First-principles data

crystal & symmetry & system & theory & photon energy of the first bright exciton (counted from HSE06's gap) [eV] \\
\hline
Pt2SeBr2 & I-4m2, #119 & gap: HSE06 & the Bethe-Salpeter equation (on r²SCAN's bands, from HSE06's gap) & 1.94 \\
Y(OH)2F & P-1, #2 & gap: HSE06 & the Bethe-Salpeter equation (on r²SCAN's bands, from HSE06's gap) & 5.85 \\
CsRbZrI6 & F-43m, #216 & gap: HSE06 & the Bethe-Salpeter equation (on r²SCAN's bands, from HSE06's gap) & 2.09 \\
NaY(CO3)2 & R-3c, #167 & gap: HSE06 & the Bethe-Salpeter equation (on r²SCAN's bands, from HSE06's gap) & 5.36 \\
AcNbO4 & I41/a, #88 & gap: HSE06 & the Bethe-Salpeter equation (on r²SCAN's bands, from HSE06's gap) & 4.89 \\
AgAuF4 & I4/mcm, #140 & gap: HSE06 & the Bethe-Salpeter equation (on r²SCAN's bands, from HSE06's gap) & 2.15 \\
(H3O)AlF4 & C2/m, #12 & gap: HSE06 & the Bethe-Salpeter equation (on r²SCAN's bands, from HSE06's gap) & 8.12 \\
Y(CO3)(OH)·H2O & P21 & gap: HSE06 & the Bethe-Salpeter equation (on r²SCAN's bands, from HSE06's gap) & 5.97 \\
wurtzite AlN & P63mc, #186 & gap: HSE06 & the Bethe-Salpeter equation (on r²SCAN's bands, from HSE06's gap) & 5.38 \\
α-Al2O3 & - & gap: HSE06 & the Bethe-Salpeter equation (on r²SCAN's bands, from HSE06's gap) & 7.59 \\
CsRbTe & Pnma, #62 & gap: HSE06 & the Bethe-Salpeter equation (on r²SCAN's bands, from HSE06's gap) & 2.41 \\